## orthorhombic Sc8AlInBi2N4 (Imm2, no. 44)
BEEF-vdW results
remark: doubtful: it includes the strain energy of another functional's geometry
mixing energy relative to Sc4InBiN2 and Sc4AlBiN2 in the P-6m2 structure: 1.921 meV/atom